VP2O7 (P-1) by r²SCAN+U => enthalpy of formation -2.46 eV/atom
Y4ZnC2Bi (P-6m2) by r²SCAN => enthalpy of formation -0.53 eV/atom
Ba2Pd4Sn3As (P-4m2) by r²SCAN => enthalpy of formation -0.75 eV/atom
Nb5WMo6 (Immm) by r²SCAN => enthalpy of formation -0.12 eV/atom
AgCu5F12 (P-1) by r²SCAN => enthalpy of formation -1.74 eV/atom
Na2DyTmSe4 (P2/m) by r²SCAN+rVV10 => enthalpy of formation -1.99 eV/atom
Mg4ZrRh5 (P4/mmm) by r²SCAN => enthalpy of formation -0.61 eV/atom
C12H7N3OS (Cc) by r²SCAN+rVV10 => enthalpy of formation 0.04 eV/atom